Simulation summary

Pb2SnZr3O9 [P4/mmm, #123], lattice fixed to that of Pb2SnTi3O9; PBE0; theoretical energy band gap 3.66 eV
Pd2Pt2Al [I4/mmm, #139], +3% uniaxial deformation along [100]; SCAN; theoretical energy band gap 0.00 eV